Simulation summary

Task: estimate the PBEsol+U+SOC result for a silicon atom occupying a gallium lattice site (Si_Ga) in gallium vanadate (space group Pnc2) (25% Si).
Answer: M_tot per cell 0.998 μB, largest single-site spin moment (m_max) 0.981 μB and largest absolute orbital contribution to an atom's magnetic moment 0.011 μB

Q: What does r2SCAN give for the (010) terbium tantalate surface (space group C2/c) (10.9 Å film) (remark: doubtful: the cell isn't fully relaxed)?
A: The largest single-site spin moment (m_max) is 5.903 μB.

Q: What does r2SCAN+D3(BJ) give for the (10-10) MAX-phase Hf2AlC surface (14.0 Å film)?
A: The density of states within about 0.2 eV of the Fermi energy is 0.424 states/eV per atom.

Task: estimate the HSE06 result for the (101) Fe2 Ni2 Pd1 Pt1 surface (space group P4/mmm) (10.2 Å film) (remark: doubtful: the cells may be in different spin or electronic states, so their differences needn't come from the stated change).
Answer: net magnetization 1.48 μB per atom

Q: What does r2SCAN+rVV10 give for a neutral Sn vacancy (4-fold site) in Ba2Mg4Sn3Ge (space group P-4m2) (30-atom cell, from the pure elements) (remark: doubtful: it includes the strain energy of another functional's geometry)?
A: The ΔEf is 0.90 eV.

Task: estimate the SOGGA result for Cd1 K1 O2 Rb1 (space group I4mm).
Answer: mean clamped-ion dielectric constant 3.218 and n∞ (orientational average) 1.794

Q: What does SevenNet-l3i5 (machine-learned potential) give for a chromium atom occupying a platinum lattice site (Cr_Pt) (4-fold site) in diplatinum silicide (space group P31m) (1 in 18)?
A: The ΔE_sub is 0.72 eV.

Task: estimate the PBEsol result for Cr3 Mn1 Ta2 (space group Cmmm).
Answer: volume per atom 13.2 Å³/atom

Task: estimate the r2SCAN result for Al5 Cd7 Mn2 (space group C2).
Answer: crystallographic density Dx 6.391 g cm⁻³, nearest-neighbor distance averaged over all atoms 2.737 Å, lattice parameter a 7.309 Å, cell length b 8.526 Å, c 8.607 Å and ∠(a, c) of the conventional cell 91.58 deg

Q: What does r2SCAN0 give for a cadmium atom occupying an aluminum lattice site (Cd_Al) (6-fold site) in mullite-type Bi2Al4O9 (1 in 8)?
A: The calculated energy separation between the highest filled and lowest empty states is 0.000 eV.

Q: What does PBEsol give for a two-dimensional structure of Sc1 Te3?
A: The density of states within about 0.4 eV of the Fermi energy is 0.283 states/eV per atom.

Task: estimate the r2SCAN result for the (100) surface of Co3Ni (space group Pmmn) (4.0 Å film).
Answer: density of states within about 0.2 eV of the Fermi energy 0.728 states/eV per atom, spin polarisation of the electronic states near the Fermi level -66.88 % and largest single-site spin moment (m_max) 1.938 μB

Q: What does rev-vdW-DF2 give for the (010) Ge2 Hf1 Zr1 surface (space group Pmc21) (5.3 Å film)?
A: The density of states within about 0.2 eV of the Fermi energy is 1.161 states/eV per atom.

Task: estimate the r2SCAN+rVV10 result for FeCoPI (space group Pmm2).
Answer: lattice parameter a 3.696 Å, cell length b 3.734 Å, c 5.382 Å, crystallographic density Dx 6.097 g cm⁻³, nearest-neighbor distance averaged over all atoms 2.229 Å and mean interlayer distance 5.381 Å

Task: estimate the PBEsol result for Se substituting for S (site 2 of 2) in Rb2Ag2GeS4 (space group C2/c) (1 in 16).
Answer: calculated max. energy gap near EF 1.872 eV and calculated energy separation between the highest filled and lowest empty states 1.872 eV

Task: estimate the LDA (VWN) result for the (100) PbFCl-type BaFI surface (11.5 Å film) (remark: doubtful: it includes the strain energy of another functional's geometry).
Answer: specific surface energy 0.46 J/m²